Calculated properties

Formula & Space group & Case & Method & Result \\
\hline
Ga$_{2}$Al$_{2}$GeO$_{8}$ & C2/m & - & HSE & theoretical band gap 4.97 eV \\
GePo & P2$_{1}$3 & carriers: holes & HSE06 with spin-orbit coupling where it matters, at 300 K & density-of-states mass of the holes in HSE06 0.71 mₑ \\
BaYInWO$_{6}$ & R3m & - & derived from HSE06, and from the Bethe-Salpeter equation (on r²SCAN's bands, from G0W0's gap), with any spin-orbit correction & photon energy of the first bright exciton, with its try's spin-orbit shift 2.91 eV \\
Tb$_{2}$MgNi$_{6}$Al$_{9}$ & P6/mmm & - & r²SCAN & shear modulus 80 GPa; Young's modulus 198 GPa \\
GaAl$_{3}$Sb$_{4}$ & P-43m & - & a fit to the RPA's screening (on r²SCAN's bands) & inverse range of the screening 1.13 Å⁻¹ \\
W$_{2}$OsN & P4/nmm & - & r²SCAN & shear modulus 143 GPa; Young's modulus 379 GPa \\
PtCrNbO$_{6}$ & P312 & - & r²SCAN & density 7.59 g/cm³; energy above competing phases 48 meV/atom; cohesive energy 5.60 eV/atom \\
MoRe & P4$_{2}$/mmc & - & linear response in r²SCAN & electron-phonon coupling λ 1.38 \\
ScAl$_{3}$N$_{4}$ & Pmn2$_{1}$ & - & r²SCAN & theoretical least direct gap 4.21 eV \\
CaPb4Te5 & I4/m & wavelength: 850, thickness: 600, diameter: 5, bias: 1.2, gap: HSE06, bands: hse06 & AMSET (on HSE06's bands) & mobility of electrons in the photodiode 148.9 cm²/(V s); mobility of holes in the photodiode 166.8 cm²/(V s) \\
K2AuAl3Te6 & C2/c & temperature: 300 & Boltzmann equation in r²SCAN & mean lattice thermal conductivity at 300 K by the Boltzmann equation in r2SCAN 0.38 W/(m K); lattice thermal conductivity in its worst direction at 300 K by the Boltzmann equation in r2SCAN 0.25 W/(m K); ratio of the best direction's lattice thermal conductivity to the worst's at 300 K by the Boltzmann equation in r2SCAN 1.96; mean width of the phonons, as a share of their frequency, at 300 K by the Boltzmann equation in r2SCAN 5.24 %; share of the lattice thermal conductivity that is tunnelling between modes at 300 K by the Boltzmann equation in r2SCAN 42.59 % \\
ScAsSe$_{3}$ & R3m & - & HSE & theoretical band gap 1.42 eV \\
(11-20) InGaAlBiSb$_{2}$ surface & P3m1 & - & r²SCAN & surface energy 0.47 J/m2 \\
AlHf4N5 & P3m1 & - & r²SCAN & bulk modulus 252 GPa \\
LaGdO$_{3}$ & Pnma & - & r²SCAN & volume 15.8 Å³/atom \\
Ca$_{3}$Al$_{2}$Sb$_{4}$ & C2/c & - & r²SCAN & magnetic moment 0.00 μB/atom \\
Cd$_{2}$Sn$_{3}$O$_{8}$ & C2/m & temperature: 900, bands: hse06, carriers: electrons, doping: 19 & AMSET without the carriers' screening of phonons (r²SCAN's bands fitted to HSE06's, with spin-orbit coupling) & mobility of electrons at 900 K by AMSET 19 cm²/(V s); mobility of electrons at 900 K by AMSET along the second-best axis 19 cm²/(V s); share of polar phonons in the pure crystal's scattering of electrons at 900 K 98 %; rate at which polar phonons scatter electrons in the pure crystal at 900 K 332.1 per ps; mobility with 10¹⁹ electrons per cm³ at 900 K by AMSET 17 cm²/(V s); conductivity with 10¹⁹ electrons per cm³ at 900 K by AMSET 27 S/cm \\
MgCd$_{2}$As$_{2}$ & I4$_{1}$/acd & - & r²SCAN+rVV10 & formation energy -0.36 eV/atom \\
CdBi4 & P21/c & - & r²SCAN & formation energy 0.07 eV/atom \\
(211) Sc$_{5}$Tl$_{2}$O$_{2}$ surface & P4/mmm & - & r²SCAN & work function 3.54 eV \\
Ag2InAlTe4 & P2221 & - & r²SCAN & density 5.56 g/cm³; energy above competing phases 2 meV/atom; cohesive energy 3.01 eV/atom \\
MgZn$_{3}$S$_{4}$ & P-43m & - & r²SCAN & bulk modulus 73 GPa \\
Zn$_{2}$Ge$_{3}$Te$_{5}$ & R3m & - & r²SCAN+rVV10 & density 5.92 g/cm³; energy above competing phases 42 meV/atom; cohesive energy 3.00 eV/atom \\
BaMgSn$_{2}$Te$_{2}$O$_{12}$ & P312 & temperature: 300 & r²SCAN & lattice thermal conductivity along c at 300 K by the Boltzmann equation in r2SCAN 2.54 W/(m K) \\